Formula  Symmetry  Functional  Remark  Mixing enthalpy with respect to C2/m SrCa5O6 and C2/m SrMg5O6 [meV per atom]
monoclinic SrCa2Mg3O6  C2/m  vdW-DF-cx  doubtful: it includes the strain energy of another functional's geometry  47.63